## Sb2SeTe2, nanosheet
PBE+D3 results
remark: doubtful: it includes the strain energy of another functional's geometry
E_f: -0.1 eV/atom

## ordered PtNiGe0.5Si1.5 (Pm, monoclinic)
GGA-PBEsol results
volume: 14 Å3/atom

## Ba2Ag2BiAs (P-6m2, hexagonal), (1+1) SL
PET-MAD-S 1.6 (machine-learned potential) results
Debye temperature from elastic constants: 203.3 K

## AgAuY2O4 (P-6m2)
GGA-PBEsol results
a-axis length: 3.512 angstrom
cell length c: 12.10 angstrom
mass per unit volume: 7.022 g/cm^3
nearest-neighbor distance averaged over all atoms: 2.079 angstrom
average distance from Y to its 6 nearest neighbors: 2.264 angstrom

## ordered Rb0.5K0.5Cl (P4/mmm, tetragonal), (1+1) SL
RPBE results
volume: 33 Å3/atom

## NbW2CrAsP (P4mm, tetragonal), (1+1) SL
GGA-PBE results
mass per unit volume: 11.24 g/cm^3
nearest-neighbor distance averaged over all atoms: 2.569 angstrom
a-axis length: 3.213 angstrom
cell length c: 8.845 angstrom
average distance from P to its 14 nearest neighbors: 2.892 angstrom
average distance from As to its 14 nearest neighbors: 2.909 angstrom

## ordered Cd0.5Zn0.25Hg0.25Se0.5Te0.5 (Pm, monoclinic), (1+1) SL
PET-MAD-S 1.6 (machine-learned potential) results
E_f: -0.6 eV/atom

## TaWS4 (P-6m2)
DFT-LDA results
remark: doubtful: it includes the strain energy of another functional's geometry
E_f: -1.1 eV/atom